Simulation summary

According to r²SCAN+rVV10, anatase TiO2 (101) (bulk I41/amd, free-standing slab, 6 cation layers) (bare 2×1 supercell of 39 Å² with 2 Sc substituting for Ti and 1 O vacancy, dopants in cation layer 2 from the surface) (remark: not checked against measurements; the k-mesh can miss a band edge) has an ionisation energy (face near the dopants) of 7.15 eV, an ionisation energy (far face) of 7.68 eV, an electron affinity (face near the dopants) of 4.51 eV, an electron affinity (far face) of 5.04 eV and a calculated band gap (counting any surface states) of 2.64 eV. At the r2SCAN meta-GGA level, the (Si(Zr)–Ge(Zr)) defect complex in monoclinic ZrO2 (defect charge of 0) shows a Bader charge of O (one atom 4.3 Å from the defect's centre) of -1.32 e and a Bader charge of O (one atom 4.5 Å from the defect's centre) of -1.30 e. At the r²SCAN molecular dynamics level, one impact of a neutral 25 eV H atom on rearranged form of bare β-Si3N4(0001) (incident along the normal, on a line that passes 1.78 Å from N 0.8 Å below the top and 0.46 Å from Si 1.9 Å below the top, slab at 0 K, depths below the host's highest atom, negative above it) (remark: one trajectory, not a mean) shows a gain in potential energy (at 0.1 fs) of -0.06 eV, a gain in potential energy (at 1 fs) of -0.09 eV, a gain in potential energy (at 1.9 fs) of 0.02 eV, a gain in potential energy (at 2.9 fs) of 0.78 eV, a gain in potential energy (at 3.8 fs) of 8.66 eV and a gain in potential energy (at 4.4 fs) of 16.57 eV. At the LC-ωPBE-D3(BJ)/SMD//B3LYP-D4 level, Ti–N bond cleavage in Ti(OH)3-NHTi(OH)3 (a cluster model of the oxidized titanium nitride surface) by F⁻ in aqueous solution (pathway with the entering group first bound to the metal, at 1 M etchant with 3 more explicit waters) (remark: this method missed its lab check; the change with temperature is unreliable; the metal has fewer neighbors than in many solids, so may react far more easily than its film; the metal may hold too few waters; ωB97M-V's barriers on metals are below measured ones; forms with a further bridge, which can be much lower, were left out) shows a log10 of the Eyring rate per bond in s⁻¹ (80 °C, 1 mol/L of etchant) of 8.3. At the rev-vdW-DF2 level, O on B's site beside O on N's site in free-standing monolayer h-BN shows a most stable charge with Fermi level in mid gap of 0.00 e. According to PBEsol + non-self-consistent spin-orbit coupling on rescaled r²SCAN geometries, a free-standing 0.73 nm thick (100) film of PtAl (P213) (6 atomic layers, both faces Al/Pt-terminated and cut 0.92 Å above the next Al/Pt layer, with 4.2 H atoms/nm² adsorbed in an ordered layer on the top face, 300 K, current along the less conductive in-plane <100> axis) (remark: not checked against measurements) has a ballistic conductance per width (Fermi level shifted by -0.2 eV) of 3.17 G₀/nm, a ballistic conductance per width (Fermi level shifted by -0.1 eV) of 2.76 G₀/nm, a ballistic conductance per width (Fermi level shifted by +0.1 eV) of 3.91 G₀/nm and a ballistic conductance per width (Fermi level shifted by +0.2 eV) of 4.38 G₀/nm. At the optB86b-vdW on r²SCAN geometries level, Rh migration by the vacancy mechanism in NbC (Fm-3m) (on Nb's site, paired with a vacancy of Nb, rich limits set by the pure elements or spontaneous vacancies, ignoring other compounds) (remark: the same calculation in r2SCAN missed its lab check; diffusion in real samples may be far faster) shows an activation energy of diffusion with equilibrium vacancies (Nb-rich) of 7.73 eV and an activation energy of diffusion with equilibrium vacancies (C-rich) of 7.61 eV. At the r2SCAN meta-GGA level, an O atom (bonded to 3 In and 1 Ga; 1.79 Å from the defect) at an O vacancy (charge +2; the missing O was bonded to 4 In; nearest metals In at 2.1 Å, In at 2.2 Å, In at 2.4 Å, In at 2.7 Å and In at 3.2 Å) in amorphous InGaO_x (In/Ga = 2/1) (remark: not checked against measurements; a learned potential made the glass; without the cell's charged background, about 0.2 eV higher per unit of positive charge; with the core hole its sign may differ) shows an initial-state O 1s binding-energy shift (relative to its element's mean in the defect-free film) of 0.36 eV and an initial-state O 1s binding-energy shift (relative to the same atom without the defect) of 0.54 eV. At the r²SCAN+rVV10 level, a loss peak (mostly the O-H stretch of OH bonded to three Ti) in the infrared difference spectrum (after less before, reacting groups only, field normal to the surface, 20 cm-1 line width) of the step O-H* + MoO2Cl2 → O-MoO2Cl* + HCl on TiN(111):O (full layer at next-N sites) with H on 1 in 3 O (cell covering 0.9 square nanometres) (remark: not checked against measurements; an idealized termination; the product may have lower forms) shows an infrared intensity lost (per cell, as that of one line of the same height) of 130 km/mol. At the r²SCAN+rVV10 level, a shorted capacitor of wurtzite AlN (0001) between RhAl(110) electrodes (8 cation planes thick, CsCl-type RhAl strained to fit the film, abrupt single-domain model, polarized from bottom to top, with one N vacancy in the outermost layer at the bottom interface, one per 83 Å², neutral cell, planes counted from the interface that the polarization points away from) (remark: not checked against measurements; the electrode is strained by up to 6.4%; an electrode reconstructed) shows a density of states at the Fermi level in cation plane 7 of 0.0043 per eV per cation and a density of states at the Fermi level in cation plane 8 of 0.016 per eV per cation. According to HSE06 ΔSCF, a Zr atom (bonded to 4 O at 1.96 to 2.12 Å; 2.0 Å from the defect's centre; 0.7 Å into the amorphous ZrO2 from the interface) at an O vacancy (charge 0; 1.1 Å into the amorphous Al2O3 from the interface) in a stack of a-ZrO2 on a-Al2O3 (remark: atoms' shifts narrowly missed their lab check; one small model of the interface) has a core-level Zr 3d binding-energy shift (relative to the same atom without the defect) of -0.81 eV. At the RPBE on r²SCAN+rVV10 geometries level, a polar Pca2_1 ZrO2(001) slab between the Ti faces of two TiN(111) electrodes shorted together (8 cation planes thick, rock-salt TiN strained to fit the film, abrupt single-domain model, polarization counted from cubic fluorite, with 1/2 N added for each outermost cation at its top interface) (remark: not checked against measurements) shows an energy difference between the polarities (polarized up minus down) of -0.22 J/m². According to HSE06 hybrid DFT, a Ga vacancy near the interface between HfO2 and GaAs(110) (interface 2 (lower GaAs (110) vs HfO2), 5.0 Å into GaAs, site with 4 As bonds) (remark: one site in one model; the defect moves or rebonds away from this site) has a net spin moment (charge state +3) of 0.00 μB and a shortest distance across the vacancy, As-As (charge state +3) of 2.48 Å. At the r²SCAN with a full core hole level, an O atom (neighbours Ga at 1.84 Å (which has 4 O), Ga at 1.89 Å (5 O), Zn at 2.02 Å (5 O)) in amorphous Ga-Zn oxide (Ga:Zn = 5:1) (defect-free, quenched sample 8, 1 eV broadening, energy scale calibrated to ZnO's measured peak) (remark: such values missed their lab check; a learned potential made the glass) shows an onset of the O K-edge absorption (where the cross-section reaches 0.25 Mb) of 532.67 eV, a centroid of the O K-edge absorption (over 528 to 548 eV) of 538.49 eV, a peak energy of the O K-edge absorption (1st of 3 peaks) of 534.5 eV, a peak energy of the O K-edge absorption (2nd of 3 peaks) of 536.5 eV and a peak energy of the O K-edge absorption (3rd of 3 peaks) of 544.7 eV. At the r²SCAN+rVV10 level, the reaction O-H* + In(acac)3 → O-In(acac)2* + Hacac (first ligand exchange) on low-cristobalite SiO2(101) carrying 4.9 single (Q³) SiOH groups per 100 Å² (calculated in a cell of 1.63 square nanometers) shows a Hirshfeld charge of the reacting In atom (at the transition state) of 0.67 e, a highest occupied level of the slab (after the step, with any gaseous product gone, relative to vacuum) of -5.97 eV, a lowest unoccupied level of the slab (after the step, with any gaseous product gone, relative to vacuum) of -2.54 eV and a change in the cell's outward dipole (after the step, with any gaseous product gone, from the surface before the step) of 0.76 e Å. According to rev-vdW-DF2, the SiCl3CH3 adsorbate on the Si/Ti-terminated Ti5Si3(0001) facet (remark: the program warned about an electronic state) has a shortest bond from adsorbate Cl to surface Ti of 2.70 Å, a C-H bond length within the adsorbate of 1.10 Å, a C-Si bond length within the adsorbate of 1.85 Å and a Si-Cl bond length within the adsorbate of 2.07 Å.